Relaxed structures from a DFT study of P on Sb's site at the Sb core of the 30° Shockley partial in GaSb (F-43m)

They can include metastable forms and reference structures, such as a clean host or a free molecule. Learned potentials proposed many of the starting structures, and made any amorphous part.

The defect in the dipole's cell (Ga288PSb287), relaxed in r2SCAN:
576
Lattice="23.1983 -21.2788 1.0439 21.9976 21.2788 -0.9209 0 0 17.3492" pbc="T T T"
Sb 13.517 10.179 -0.388
Ga 31.103 11.107 -0.313
Sb 18.598 6.623 -0.197
Sb 26.138 6.632 -0.164
Ga 21.11 7.502 -0.163
Ga 28.635 7.522 -0.223
Sb 21.084 10.159 -0.176
Sb 28.614 10.18 -0.227
Ga 23.591 11.041 -0.171
Ga 16.044 11.053 -0.249
Sb 16.072 13.718 -0.219
Ga 26.092 14.582 -0.164
Sb 23.71 3.086 -0.078
Ga 18.656 3.964 -0.125
Ga 26.205 3.977 -0.106
Sb 23.592 13.698 -0.133
Ga 18.596 14.596 -0.144
Sb 26.126 17.237 -0.083
Sb 18.664 17.254 -0.055
Ga 21.188 18.153 -0.027
Ga 16.43 0.409 0.06
Ga 23.827 0.432 0.052
Sb 13.983 -0.548 0.152
Ga 13.835 -3.238 0.324
Ga 29.063 -3.097 0.264
Sb 31.693 -7.503 0.433
Sb 34.229 -3.876 0.433
Ga 11.605 -6.574 0.503
Ga 34.211 -6.563 0.535
P 11.61 -4.182 0.501
Sb 9.116 -7.528 0.639
Ga 6.616 -3.149 0.773
Ga 36.776 -3.034 0.929
Sb 6.654 -0.47 0.934
Ga 4.221 0.476 1.047
Sb 44.599 -0.459 1.181
Ga 42.123 0.447 1.246
Sb 4.572 3.116 1.304
Sb 36.936 -0.388 1.406
Ga 7.132 3.972 1.373
Sb 7.184 6.638 1.478
Ga 37.316 4.063 1.621
Sb 37.352 6.703 1.656
Ga 9.718 7.497 1.692
Sb 12.361 3.037 1.832
Sb 34.832 3.223 1.824
Ga 32.362 7.571 1.796
Sb 32.342 10.212 1.825
Ga 12.257 11.097 1.753
Ga 14.865 3.97 1.949
Sb 14.811 6.631 1.862
Sb 29.889 6.639 1.936
Sb 17.312 10.174 1.934
Ga 27.345 11.037 1.949
Sb 10.389 -0.714 1.99
Ga 29.948 3.983 2.004
Sb 22.374 6.622 2.015
Ga 17.329 7.514 1.956
Ga 24.876 7.503 2.005
Sb 24.845 10.156 1.993
Ga 19.828 11.051 1.989
Sb 19.842 13.71 2.028
Sb 27.335 13.686 1.984
Ga 22.353 14.594 2.047
Sb 32.52 -0.435 2.131
Sb 19.938 3.087 2.067
Sb 27.464 3.089 2.065
Ga 22.441 3.968 2.077
Sb 22.409 17.251 2.136
Ga 24.917 18.148 2.113
Sb 25.129 -0.455 2.21
Ga 20.088 0.438 2.241
Ga 27.621 0.435 2.167
Ga 22.768 -17.267 2.348
Sb 17.599 -0.453 2.289
Ga 12.739 0.43 2.26
Sb 20.264 -18.166 2.381
Sb 22.834 -14.611 2.429
Ga 25.345 -13.727 2.441
Ga 22.827 -6.642 2.439
Sb 22.762 -3.988 2.369
Ga 17.706 -3.105 2.374
Ga 25.266 -3.107 2.374
Ga 17.848 -13.705 2.494
Sb 17.852 -11.055 2.52
Sb 25.369 -11.069 2.473
Ga 20.351 -10.176 2.473
Ga 27.885 -10.19 2.519
Sb 20.326 -7.523 2.456
Sb 27.877 -7.53 2.493
Ga 15.309 -6.664 2.542
Sb 15.214 -4.017 2.463
Sb 30.352 -3.979 2.477
Ga 10.443 -3.34 2.453
Ga 32.862 -3.052 2.53
Ga 12.833 -10.173 2.636
Ga 30.393 -6.639 2.575
Sb 32.942 -11.1 2.685
Sb 12.811 -7.518 2.657
Sb 35.478 -7.501 2.74
Ga 34.81 0.71 2.66
Ga 7.826 -6.714 2.819
Sb 7.909 -4.078 2.852
Ga 38.012 -6.652 2.982
Ga 8.124 0.419 2.991
Sb 38.068 -3.99 3.071
Ga 40.618 -3.125 3.168
Sb 3.053 -0.462 3.218
Ga 0.58 0.454 3.286
Sb 40.89 -0.469 3.401
Ga 38.423 0.398 3.503
Sb 8.444 3.044 3.525
Sb 38.538 3.091 3.732
Ga 36.104 7.584 3.837
Ga 11.003 3.879 3.924
Sb 10.997 6.571 3.893
Ga 33.625 4.176 3.984
Sb 33.588 6.784 3.977
Ga 13.517 7.499 4.004
Sb 13.518 10.179 3.95
Ga 31.093 11.057 4.021
Sb 18.599 6.629 4.142
Ga 28.635 7.517 4.111
Sb 28.599 10.167 4.108
Ga 16.041 11.062 4.09
Sb 16.062 13.729 4.123
Sb 16.15 3.089 4.163
Sb 31.209 3.094 4.156
Ga 18.665 3.973 4.216
Ga 26.203 3.968 4.229
Sb 26.141 6.623 4.17
Ga 21.112 7.508 4.175
Sb 21.09 10.165 4.159
Ga 23.598 11.049 4.165
Sb 23.609 13.707 4.201
Ga 18.587 14.598 4.201
Ga 26.114 14.594 4.169
Sb 26.19 17.252 4.235
Ga 31.276 0.411 4.309
Sb 23.711 3.084 4.256
Sb 18.645 17.256 4.297
Ga 21.166 18.152 4.319
Sb 21.387 -0.452 4.395
Sb 28.805 -0.455 4.391
Ga 16.289 0.444 4.431
Ga 23.875 0.433 4.371
Sb 24.001 -18.162 4.51
Ga 26.524 -17.265 4.524
Sb 18.987 -3.991 4.545
Ga 21.486 -3.105 4.52
Sb 13.791 -0.483 4.545
Ga 19.022 -17.27 4.57
Sb 19.082 -14.612 4.643
Sb 26.596 -14.608 4.613
Ga 21.583 -13.724 4.607
Sb 21.598 -11.067 4.639
Ga 24.105 -10.184 4.637
Sb 24.086 -7.528 4.618
Ga 26.597 -6.652 4.645
Ga 19.071 -6.642 4.624
Sb 26.539 -3.997 4.566
Ga 29.046 -3.101 4.608
Ga 29.122 -13.731 4.678
Sb 29.158 -11.065 4.702
Ga 16.601 -10.179 4.699
Sb 16.58 -7.533 4.692
Ga 14.007 -3.134 4.652
Sb 14.105 -11.055 4.776
Ga 31.683 -10.18 4.825
Sb 31.698 -7.502 4.769
Ga 11.553 -6.654 4.846
Sb 11.523 -3.991 4.808
Sb 34.248 -3.878 4.768
Ga 34.22 -6.564 4.869
Sb 9.075 -7.575 4.972
Ga 6.715 -3.151 5.079
Ga 36.819 -3.077 5.246
Sb 6.923 -0.483 5.211
Ga 34.899 0.704 5.173
Ga 4.422 0.448 5.334
Sb 44.512 -0.458 5.554
Ga 42.034 0.45 5.635
Sb 4.6 3.106 5.629
Sb 37.184 -0.457 5.689
Ga 7.145 3.97 5.686
Sb 7.195 6.637 5.8
Ga 37.341 4.073 5.913
Sb 37.357 6.713 5.984
Ga 9.725 7.498 6.021
Sb 34.873 3.203 6.073
Ga 12.257 11.1 6.09
Sb 12.325 3.026 6.189
Sb 14.801 6.62 6.206
Ga 32.352 7.576 6.182
Sb 32.339 10.212 6.185
Ga 14.849 3.954 6.295
Ga 29.937 3.983 6.303
Sb 22.378 6.624 6.35
Sb 29.88 6.638 6.275
Ga 17.322 7.509 6.294
Ga 24.879 7.501 6.338
Sb 17.311 10.17 6.268
Sb 24.843 10.154 6.33
Ga 19.83 11.048 6.325
Ga 27.341 11.03 6.289
Sb 27.33 13.68 6.327
Sb 32.746 -0.377 6.411
Sb 19.948 3.092 6.403
Sb 27.454 3.086 6.406
Ga 22.448 3.971 6.414
Sb 19.85 13.707 6.36
Ga 22.362 14.594 6.378
Ga 24.942 18.154 6.426
Ga 20.122 0.442 6.539
Ga 27.57 0.432 6.55
Sb 22.43 17.252 6.456
Sb 17.643 -0.455 6.56
Sb 25.091 -0.46 6.576
Sb 20.247 -18.163 6.725
Ga 22.756 -17.265 6.691
Sb 22.751 -3.989 6.707
Ga 17.752 -3.107 6.719
Ga 25.256 -3.111 6.711
Sb 22.826 -14.608 6.77
Ga 17.853 -13.702 6.826
Ga 25.338 -13.718 6.78
Sb 25.369 -11.06 6.81
Ga 20.349 -10.174 6.812
Sb 20.322 -7.521 6.798
Sb 27.886 -7.519 6.829
Ga 22.823 -6.643 6.78
Sb 15.274 -4.012 6.807
Sb 30.373 -3.957 6.808
Ga 12.572 0.421 6.763
Sb 17.851 -11.054 6.86
Ga 27.887 -10.18 6.858
Ga 15.32 -6.665 6.864
Ga 30.406 -6.623 6.908
Ga 32.89 -3.014 6.851
Sb 32.945 -11.1 7.02
Ga 12.848 -10.219 6.961
Sb 12.837 -7.58 6.96
Sb 35.474 -7.499 7.081
Ga 10.311 -3.261 7.113
Ga 7.824 -6.731 7.167
Ga 38.005 -6.647 7.334
Sb 7.826 -4.091 7.255
Sb 38.05 -3.982 7.439
Ga 40.595 -3.111 7.521
Sb 3.113 -0.453 7.478
Ga 7.944 0.478 7.498
Ga 0.636 0.455 7.562
Sb 10.295 -0.671 7.749
Sb 40.767 -0.446 7.797
Ga 38.28 0.494 7.942
Sb 8.398 3.09 7.885
Sb 38.506 3.156 8.084
Sb 10.987 6.582 8.235
Ga 36.107 7.57 8.181
Ga 10.98 3.896 8.273
Ga 33.64 4.009 8.296
Sb 33.624 6.666 8.304
Ga 13.511 7.505 8.343
Sb 13.519 10.183 8.287
Sb 28.593 10.153 8.448
Ga 16.046 11.057 8.426
Ga 31.075 11.064 8.361
Sb 16.171 3.089 8.498
Sb 31.174 3.119 8.483
Ga 18.674 3.985 8.55
Sb 18.607 6.639 8.478
Sb 26.129 6.621 8.51
Ga 21.118 7.512 8.512
Ga 28.624 7.501 8.452
Sb 21.089 10.168 8.498
Ga 23.596 11.046 8.504
Sb 16.075 13.721 8.455
Sb 23.598 13.703 8.541
Ga 18.6 14.599 8.531
Ga 26.1 14.586 8.51
Ga 31.403 0.476 8.554
Sb 23.708 3.082 8.597
Ga 26.201 3.969 8.569
Sb 26.133 17.242 8.589
Sb 18.673 17.257 8.619
Ga 21.201 18.153 8.649
Sb 21.337 -0.452 8.748
Sb 28.909 -0.448 8.689
Ga 23.826 0.43 8.727
Ga 16.463 0.451 8.735
Sb 24.013 -18.162 8.837
Ga 26.534 -17.266 8.848
Sb 14.021 -0.481 8.826
Ga 19.017 -17.264 8.916
Sb 26.602 -14.609 8.94
Ga 21.578 -13.721 8.947
Sb 18.998 -3.989 8.903
Sb 26.544 -3.988 8.901
Ga 21.491 -3.104 8.868
Ga 29.058 -3.098 8.938
Sb 19.075 -14.607 8.985
Ga 29.129 -13.739 9.007
Sb 21.599 -11.064 8.977
Sb 29.159 -11.071 9.036
Ga 16.592 -10.185 9.039
Ga 24.106 -10.18 8.976
Sb 16.566 -7.533 9.032
Sb 24.092 -7.523 8.955
Ga 19.059 -6.643 8.967
Ga 26.604 -6.645 8.981
Ga 14.036 -3.143 8.983
Sb 14.093 -11.061 9.133
Sb 31.693 -7.503 9.108
Sb 34.228 -3.875 9.108
Ga 31.682 -10.182 9.161
Ga 11.609 -6.822 9.176
Ga 34.211 -6.562 9.21
Sb 11.626 -4.208 9.181
Sb 9.08 -7.584 9.314
Ga 6.619 -3.129 9.444
Ga 36.776 -3.033 9.603
Sb 6.656 -0.452 9.608
Ga 4.219 0.479 9.72
Sb 44.602 -0.458 9.856
Ga 42.125 0.447 9.921
Sb 4.569 3.12 9.978
Ga 7.124 3.988 10.047
Sb 36.936 -0.386 10.08
Sb 7.182 6.649 10.152
Ga 37.314 4.069 10.3
Sb 37.348 6.71 10.34
Ga 9.719 7.5 10.367
Ga 12.258 11.099 10.428
Sb 12.362 3.045 10.507
Sb 34.831 3.225 10.501
Sb 14.813 6.637 10.538
Ga 32.36 7.565 10.472
Sb 32.341 10.203 10.501
Ga 14.868 3.977 10.624
Sb 29.887 6.633 10.611
Ga 17.332 7.519 10.631
Sb 17.314 10.178 10.609
Ga 27.342 11.035 10.625
Sb 10.372 -0.678 10.679
Sb 19.942 3.091 10.742
Sb 27.462 3.086 10.741
Ga 29.947 3.978 10.679
Sb 22.375 6.624 10.69
Ga 24.876 7.503 10.681
Sb 24.844 10.156 10.669
Ga 19.831 11.055 10.665
Sb 19.846 13.714 10.703
Sb 27.336 13.685 10.659
Ga 22.358 14.596 10.722
Sb 32.52 -0.434 10.806
Ga 27.62 0.432 10.843
Ga 22.444 3.97 10.753
Sb 22.423 17.253 10.815
Ga 24.936 18.149 10.797
Sb 25.128 -0.457 10.886
Ga 12.737 0.438 10.938
Ga 20.094 0.442 10.918
Ga 22.768 -17.266 11.022
Sb 17.608 -0.45 10.965
Sb 20.264 -18.165 11.055
Sb 22.833 -14.611 11.103
Ga 25.345 -13.727 11.114
Sb 25.368 -11.068 11.146
Ga 20.348 -10.175 11.15
Sb 20.325 -7.522 11.133
Ga 22.827 -6.641 11.116
Sb 22.757 -3.988 11.05
Ga 17.749 -3.103 11.073
Ga 25.263 -3.109 11.051
Ga 17.846 -13.704 11.171
Sb 17.849 -11.055 11.199
Ga 27.885 -10.19 11.193
Sb 27.876 -7.53 11.167
Ga 15.313 -6.662 11.211
Ga 30.392 -6.639 11.249
Sb 15.27 -4.009 11.161
Sb 30.349 -3.979 11.15
Ga 32.861 -3.052 11.204
Ga 12.847 -10.215 11.337
Ga 10.344 -3.265 11.314
Ga 34.81 0.711 11.335
Sb 32.943 -11.098 11.36
Sb 12.833 -7.575 11.368
Sb 35.479 -7.499 11.414
Ga 7.83 -6.719 11.502
Sb 7.851 -4.076 11.559
Ga 38.013 -6.651 11.656
Sb 38.071 -3.989 11.744
Ga 8.118 0.452 11.666
Ga 40.622 -3.125 11.84
Sb 3.058 -0.46 11.895
Ga 0.583 0.454 11.961
Sb 40.891 -0.469 12.074
Ga 38.424 0.398 12.177
Sb 8.434 3.067 12.201
Sb 38.539 3.091 12.407
Ga 36.104 7.585 12.531
Ga 11 3.881 12.599
Sb 10.996 6.573 12.569
Sb 13.519 10.18 12.626
Ga 33.625 4.176 12.661
Sb 33.588 6.785 12.656
Ga 13.516 7.5 12.68
Ga 31.093 11.057 12.694
Sb 16.149 3.087 12.837
Sb 31.209 3.094 12.833
Sb 18.599 6.629 12.817
Sb 26.141 6.623 12.846
Ga 28.635 7.517 12.785
Sb 21.089 10.165 12.835
Sb 28.599 10.167 12.783
Ga 23.598 11.049 12.842
Ga 16.041 11.062 12.766
Sb 16.062 13.729 12.798
Ga 26.115 14.594 12.847
Sb 23.711 3.084 12.932
Ga 18.664 3.972 12.891
Ga 26.203 3.968 12.904
Ga 21.111 7.508 12.851
Sb 23.609 13.707 12.877
Ga 18.588 14.598 12.875
Sb 26.195 17.253 12.935
Ga 23.875 0.433 13.048
Ga 31.276 0.411 12.985
Sb 18.647 17.256 12.971
Ga 21.168 18.151 12.993
Sb 21.388 -0.453 13.073
Sb 28.805 -0.455 13.067
Ga 16.287 0.442 13.102
Sb 24.001 -18.161 13.184
Ga 19.023 -17.27 13.244
Ga 26.523 -17.263 13.2
Sb 26.539 -3.997 13.242
Ga 21.489 -3.105 13.212
Sb 13.789 -0.485 13.219
Sb 19.083 -14.612 13.318
Sb 26.596 -14.607 13.288
Ga 21.583 -13.724 13.281
Sb 21.599 -11.067 13.314
Ga 24.105 -10.184 13.312
Sb 24.087 -7.528 13.294
Ga 26.598 -6.652 13.321
Ga 19.072 -6.643 13.304
Sb 18.99 -3.991 13.253
Ga 14.004 -3.137 13.325
Ga 29.047 -3.101 13.283
Ga 29.121 -13.729 13.356
Sb 29.158 -11.064 13.378
Ga 16.6 -10.176 13.379
Sb 16.58 -7.529 13.367
Sb 31.698 -7.501 13.443
Sb 34.248 -3.878 13.442
Sb 14.105 -11.054 13.49
Ga 31.683 -10.179 13.5
Ga 11.552 -6.65 13.523
Ga 34.22 -6.564 13.543
Sb 11.523 -3.987 13.585
Sb 9.076 -7.575 13.654
Ga 6.719 -3.148 13.795
Ga 34.899 0.703 13.848
Ga 36.82 -3.078 13.918
Sb 6.924 -0.481 13.883
Ga 4.422 0.449 14.014
Sb 44.514 -0.459 14.228
Ga 42.035 0.449 14.309
Sb 4.599 3.107 14.306
Sb 37.184 -0.459 14.363
Ga 7.144 3.971 14.371
Sb 7.194 6.637 14.48
Ga 37.343 4.068 14.592
Sb 34.875 3.202 14.749
Sb 37.362 6.707 14.667
Ga 9.725 7.498 14.698
Ga 12.257 11.1 14.765
Sb 12.319 3.016 14.864
Sb 14.797 6.613 14.881
Ga 32.355 7.583 14.859
Sb 17.308 10.165 14.943
Sb 32.34 10.222 14.861
Ga 14.842 3.944 14.97
Ga 29.938 3.988 14.979
Sb 22.376 6.621 15.025
Sb 29.882 6.645 14.951
Ga 17.318 7.502 14.969
Ga 24.878 7.501 15.013
Sb 24.844 10.153 15.006
Ga 19.826 11.044 15.001
Ga 27.343 11.03 14.966
Sb 19.847 13.703 15.036
Sb 27.326 13.678 15.004
Sb 32.747 -0.377 15.086
Sb 19.943 3.087 15.078
Sb 27.456 3.089 15.081
Ga 22.445 3.968 15.09
Ga 22.358 14.592 15.053
Sb 22.421 17.25 15.135
Ga 24.931 18.153 15.11
Sb 17.634 -0.46 15.235
Ga 20.116 0.437 15.215
Ga 27.572 0.435 15.226
Sb 25.094 -0.458 15.252
Sb 20.249 -18.164 15.399
Ga 22.757 -17.265 15.366
Sb 22.828 -14.609 15.444
Sb 22.759 -3.99 15.389
Ga 17.713 -3.11 15.416
Ga 25.262 -3.11 15.39
Ga 12.567 0.409 15.441
Ga 17.855 -13.701 15.502
Ga 25.339 -13.719 15.456
Sb 17.854 -11.053 15.536
Sb 25.37 -11.061 15.485
Ga 20.352 -10.175 15.488
Ga 27.888 -10.181 15.534
Sb 20.324 -7.523 15.476
Sb 27.887 -7.519 15.504
Ga 15.314 -6.659 15.533
Ga 22.825 -6.644 15.457
Sb 15.217 -4.013 15.512
Sb 30.375 -3.957 15.482
Ga 32.891 -3.014 15.526
Ga 30.407 -6.623 15.583
Sb 32.944 -11.1 15.696
Ga 12.834 -10.172 15.663
Sb 12.817 -7.519 15.67
Sb 35.473 -7.499 15.756
Ga 7.817 -6.732 15.849
Ga 38.004 -6.648 16.008
Sb 7.871 -4.097 15.96
Ga 10.403 -3.339 15.972
Sb 38.048 -3.983 16.112
Ga 40.593 -3.114 16.193
Sb 3.111 -0.455 16.156
Ga 7.952 0.447 16.174
Ga 0.635 0.455 16.238
Sb 10.307 -0.708 16.436
Sb 40.768 -0.449 16.471
Ga 38.281 0.488 16.616
Sb 8.403 3.066 16.559
Sb 38.51 3.148 16.759
Ga 10.979 3.89 16.948
Sb 10.986 6.577 16.91
Ga 36.106 7.575 16.855
Ga 33.641 4.011 16.971
Sb 33.625 6.669 16.978
Ga 13.51 7.5 17.018
Ga 31.404 0.478 17.229
Sb 16.151 3.057 17.173
Sb 31.175 3.122 17.157
Sb 21.336 -0.451 17.422
Sb 28.911 -0.447 17.363
Sb 24.013 -18.162 17.513
Ga 26.535 -17.267 17.525
Ga 21.487 -3.103 17.543
Ga 19.019 -17.266 17.59
Sb 26.602 -14.61 17.616
Ga 21.581 -13.723 17.622
Sb 24.096 -7.525 17.63
Ga 19.055 -6.645 17.641
Sb 18.991 -3.99 17.577
Sb 26.551 -3.987 17.576
Sb 19.079 -14.608 17.659
Ga 29.129 -13.742 17.686
Sb 21.603 -11.066 17.652
Sb 29.16 -11.073 17.713
Ga 16.593 -10.179 17.714
Ga 24.109 -10.182 17.651
Sb 16.56 -7.528 17.706
Ga 26.607 -6.644 17.656
Sb 14.093 -11.052 17.807
Ga 31.682 -10.182 17.836
